Crystal  Space group  Case  Functional  Result
trigonal HfPtS$_3$Te  P3m1  -  optB88-vdW  E$_{form}$ -1.07 eV per atom
trigonal intermetallic Hf$_2$TiPt$_9$  P$\bar{3}$m1  (0001) in-plane biaxial strain of -2.25%  PBEsol  calculated band gap E$_g$ 0.00 eV